* VScLiS4 (#10), on the lattice of LiScNbS4: DFT (PBEsol) density of electronic states g(E) within roughly 0.2 eV on either side of the Fermi level 0.570 states/eV per atom, spin polarization P close to the Fermi level 94.71 %, maximum local spin moment 1.056 μB